First-principles data

r2SCAN+U run on CoRh2TiO6 [R3] finished: Curie temperature (Tc) = 1.0 K, mean-field ordering temperature = 1.9 K, Curie–Weiss θ = 1.9 K, width of the magnon spectrum = 0.59 meV, stiffness constant D in the magnon dispersion E = Dq² = 0.35 meV Å², exchange stiffness constant A_ex = 0.00 pJ/m